freestanding (001)-oriented ZrO2 thin film 3 cation layers thick, cut from the ferroelectric orthorhombic Pca2_1 phase, polar axis along c, 1×2 supercell, 1 O²⁻ transferred from the negative to the positive surface per 53 Å² by r²SCAN+rVV10 (remark: not checked against measurements; it may have no barrier to the lower form; only metastable) => surface stress f along the 5.06 Å cell axis (f > 0 for tension) -0.32 N/m, surface stress f⊥ (perpendicular to the 5.06 Å cell edge, positive for tension) 0.82 N/m, absolute shear surface stress along the 5.06 Å lattice vector 0.36 N/m
free-standing (001) slab of tetragonal (P42/nmc) Hf0.5Zr0.5O2 with 6 cation layers, orientation given in the axes of a 3.6 × 3.6 × 5.2 Å cell, Hf planes alternating with Zr planes, 2 HCl per surface, in-plane cell area 26 Å² by r²SCAN+rVV10 (remark: not checked against measurements) => surface stress f along the 5.06 Å cell axis (f > 0 for tension) -4.26 N/m, surface stress f⊥ (perpendicular to the 5.06 Å cell edge, positive for tension) -4.20 N/m, absolute shear surface stress along the 5.06 Å lattice vector 0.30 N/m